Calculations on t-Hf0.5Zr0.5O2:Be (P42/nmc) with 3.12% Be on the cation sublattice and 1.56% charge-compensating V_O on the O sublattice (zero stress, one Zr16Hf15BeO63 special quasirandom structure (SQS)) with DFT-r2SCAN (remark: not checked against measurements) yield a short lattice constant of the pseudocubic cell of 5.078 Å, a length of the middle pseudocubic axis of 5.081 Å and a longest pseudocubic lattice parameter of 5.211 Å.
Calculations on t-ZrO2:Dy (P42/nmc) with 6.25% Dy on the cation sublattice and 1.56% charge-compensating V_O on the O sublattice (zero stress, one Zr30Dy2O63 special quasirandom structure (SQS)) with DFT-r2SCAN (remark: not checked against measurements) yield a short lattice constant of the pseudocubic cell of 5.110 Å, a length of the middle pseudocubic axis of 5.116 Å and a longest pseudocubic lattice parameter of 5.209 Å.
With DFT-PBEsol, we obtain for Cr-doped antipolar orthorhombic Pbca ZrO2 with 12.5% Cr on the cation sites and 3.12% charge-compensating O vacancies on the O sites (zero stress, one Zr28Cr4O62 special quasirandom structure (SQS)) (remark: not checked against measurements) a short lattice constant of the pseudocubic cell of 5.015 Å, a length of the middle pseudocubic axis of 5.036 Å and a longest pseudocubic lattice parameter of 5.193 Å.
With DFT-r2SCAN, we obtain for antipolar orthorhombic (Pbca) HfO2 with Sc on 6.25% of the cation sites and compensating vacancies on 1.56% of the O sites (stress-free, one quasi-random Hf30Sc2O63 cell) (remark: not checked against measurements) a short lattice constant of the pseudocubic cell of 5.007 Å, a length of the middle pseudocubic axis of 5.074 Å and a longest pseudocubic lattice parameter of 5.224 Å.
Calculations on tetragonal (P42/nmc) ZrO2 with Ca on 3.12% of the cation sites and compensating vacancies on 1.56% of the O sites (clamped to the polar phase's (001) plane at 0% biaxial strain, in its own lowest orientation, one quasi-random Zr31CaO63 cell) with r2SCAN+rVV10 (remark: not checked against measurements) yield a short lattice constant of the pseudocubic cell of 5.065 Å, a length of the middle pseudocubic axis of 5.085 Å and a longest pseudocubic lattice parameter of 5.273 Å.
Calculations on monoclinic (P21/c) Hf0.5Zr0.5O2 with Dy on 18.8% of the cation sites and compensating vacancies on 4.69% of the O sites (stress-free, one quasi-random Hf13Zr13Dy6O61 cell) with DFT-r2SCAN (remark: not checked against measurements) yield a short lattice constant of the pseudocubic cell of 5.207 Å, a length of the middle pseudocubic axis of 5.231 Å and a longest pseudocubic lattice parameter of 5.353 Å.
Calculations on antipolar orthorhombic (Pbca) ZrO2 with Mn on 9.38% of the cation sites and compensating vacancies on 4.69% of the O sites (stress-free, one quasi-random Zr29Mn3O61 cell) with DFT-r2SCAN (remark: not checked against measurements) yield a short lattice constant of the pseudocubic cell of 5.073 Å, a length of the middle pseudocubic axis of 5.141 Å and a longest pseudocubic lattice parameter of 5.208 Å.
With DFT (LDA), we obtain for Ce-doped tetragonal Hf0.5Zr0.5O2 (P42/nmc) with 6.25% of the cation sites substituted (zero stress, one Hf15Zr15Ce2O64 special quasirandom structure (SQS)) a short lattice constant of the pseudocubic cell of 5.037 Å, a length of the middle pseudocubic axis of 5.044 Å and a longest pseudocubic lattice parameter of 5.118 Å.
Calculations on monoclinic P21/c ZrO2 (in-plane cell vectors of the polar phase's (111) plane scaled by +3% biaxial strain, own orientation of lowest energy) with DFT-r2SCAN (remark: not checked against measurements) yield a short lattice constant of the pseudocubic cell of 5.010 Å, a length of the middle pseudocubic axis of 5.181 Å and a longest pseudocubic lattice parameter of 5.372 Å.
Calculations on tetragonal ZrO2:Mg,W (P42/nmc, 3.12% Mg and 3.12% W relative to all cations) (zero stress, one Zr30MgWO64 special quasirandom structure (SQS)) with DFT-HSE06 (remark: not checked against measurements; the tetragonal cell is distorted, and is tetragonal only on average) yield a short lattice constant of the pseudocubic cell of 5.075 Å, a length of the middle pseudocubic axis of 5.077 Å and a longest pseudocubic lattice parameter of 5.234 Å.
Calculations on antipolar orthorhombic (Pbca) ZrO2 with Gd on 6.25% of the cation sites, Si on 3.12% of the cation sites and compensating vacancies on 1.56% of the O sites (stress-free, one quasi-random Zr29Gd2SiO63 cell) with r2SCAN+rVV10 (remark: not checked against measurements) yield a short lattice constant of the pseudocubic cell of 5.060 Å, a length of the middle pseudocubic axis of 5.112 Å and a longest pseudocubic lattice parameter of 5.260 Å.
Calculations on ZrO2 + 6.25 at.% Si (cation basis), orthorhombic Pbca, antipolar (coherent with the (111) plane of the polar phase at -3% biaxial strain, in its own most stable orientation, one SQS supercell (Zr30Si2O64)) with DFT-r2SCAN (remark: not checked against measurements) yield a short lattice constant of the pseudocubic cell of 4.995 Å, a length of the middle pseudocubic axis of 5.054 Å and a longest pseudocubic lattice parameter of 5.203 Å.